First-principles data

| Compound | Case | Method | Remark | Dissociation energy D_0 [eV] |
|---|---|---|---|---|
| unimolecular decomposition CHFI⁻ → F + CHI⁻ in vacuum | - | ωB97M-V//ωB97X-D3(BJ) | not checked against measurements | 4.74 |
| the gas-phase dissociation AlMe2(nPr)⁻ → AlMe(nPr)⁻ + CH3 | - | ωB97M-V//ωB97X-D3(BJ) | not checked against measurements; the ion is at best metastable | 2.50 |
| the gas-phase dissociation GeCl3(acac)⁻ → GeCl3⁻ + acac | acac: acetylacetonato | ωB97M-V//ωB97X-D3(BJ) | not checked against measurements | 0.52 |
| reaction TeOF$_{3}$⁺(g) → TeOF$_{2}$(g) + F⁺(g) | - | ωB97M-V//ωB97X-D3(BJ) | not checked against measurements; a ground state's spin is unsure | 8.38 |
| gas-phase dissociation BCl3(AsH3)⁺ (in loosely held pieces) → BCl3⁺ + AsH3 | - | ωB97M-V//ωB97X-D3(BJ) | not checked against measurements; DFT may falsely share the charge between the ion's pieces | 2.23 |
| the gas-phase dissociation InEt2Cl⁻ → InEt2⁻ + Cl | - | ωB97M-V//ωB97X-D3(BJ) | not checked against measurements | 3.97 |
| reaction MoO$_{2}$F⁺(g) → MoOF(g) + O⁺(g) | - | ωB97M-V//ωB97X-D3(BJ) | not checked against measurements | 10.24 |
| MoO$_{2}$H + H⁺ dissociation channel of the isolated, rearranged MoO$_{2}$H$_{2}$⁺ ion | - | ωB97M-V//ωB97X-D3(BJ) | not checked against measurements | 7.97 |
| the gas-phase dissociation PCl2(OEt)⁻ → PCl2 + OEt⁻ | - | ωB97M-V//ωB97X-D3(BJ) | not checked against measurements | 2.98 |
| the gas-phase dissociation SnClI2⁺ → SnI2⁺ (rearranged) + Cl | - | ωB97M-V//ωB97X-D3(BJ) | not checked against measurements | 2.89 |
| gas-phase dissociation Me2SO⁺ → CH3S(O)CH2 + H⁺ | parent molecule: dimethyl sulfoxide | ωB97M-V//ωB97X-D3(BJ) | not checked against measurements | 9.05 |
| gas-phase dissociation MoMe⁺ → Mo + CH3⁺ | - | ωB97M-V//ωB97X-D3(BJ) | not checked against measurements | 4.65 |
| unimolecular decomposition ReO$_{2}$F$_{2}$⁻ → F + ReO$_{2}$F⁻ in vacuum | - | ωB97M-V//ωB97X-D3(BJ) | not checked against measurements | 4.68 |
| bond cleavage in gaseous RuFCl₃⁻ yielding RuCl₃⁻ and a neutral F atom | - | ωB97M-V//ωB97X-D3(BJ) | not checked against measurements | 3.77 |
| the gas-phase dissociation IrCp(CO)(NH3)⁻ (in loosely held pieces) → IrCp(NH3)⁻ (rearranged) + CO | - | ωB97M-V//ωB97X-D3(BJ) | not checked against measurements | 2.87 |
| reaction PtF$_{4}$⁺(g) → PtF$_{3}$(g) + F⁺(g) | - | ωB97M-V//ωB97X-D3(BJ) | not checked against measurements | 7.51 |
| gas-phase dissociation EtCHO⁺ → CH3CHCHO + H⁺ | parent molecule: propanal | ωB97M-V//ωB97X-D3(BJ) | not checked against measurements | 7.38 |
| unimolecular decomposition SnH$_{3}$Br⁻ → Br⁻ + SnH$_{3}$ in vacuum | - | ωB97M-V//ωB97X-D3(BJ) | not checked against measurements | 0.81 |
| H₂O elimination from gaseous AlCl₃(OH₂)⁺ yielding AlCl₃⁺ | - | ωB97M-V//ωB97X-D3(BJ) | not checked against measurements | 2.12 |
| gas-phase dissociation Zr(vinyl)4⁻ → Zr(vinyl)3 + C2H3⁻ | - | ωB97M-V//ωB97X-D3(BJ) | not checked against measurements | 3.06 |
| unimolecular decomposition of the free NiOF cation to F + NiO⁺ | - | ωB97M-V//ωB97X-D3(BJ) | not checked against measurements; unsure, as CCSD(T) disagrees; the double hybrid and the other functionals disagree; a ground state's spin is unsure | 2.13 |
| the gas-phase dissociation Zr(OH)4⁺ → Zr(OH)3⁺ + OH | - | ωB97M-V//ωB97X-D3(BJ) | not checked against measurements | 1.37 |
| gas-phase dissociation InCl2(OtBu)⁻ → InCl(OtBu)⁻ + Cl | - | ωB97M-V//ωB97X-D3(BJ) | not checked against measurements | 2.85 |
| the gas-phase dissociation MoF5(SMe)⁺ → MoF5⁺ + SMe | - | ωB97M-V//ωB97X-D3(BJ) | not checked against measurements | 1.79 |